{"formula": "uncharged aqueous species [BiF2(OH)(H2O)2]", "case": "square pyramidal, singlet", "xc": "B3LYP-D4/C-PCM with 12 explicit outer waters", "average bismuth–fluorine bond length [Å]": 2.224, "average Bi–O(hydroxide) bond length [Å]": 2.120, "average Bi–O distance to the coordinated water molecules [Å]": 2.529, "number of H-bonds donated by the solute to the outer waters": 5, "nHB accepted from outer-shell waters": 5}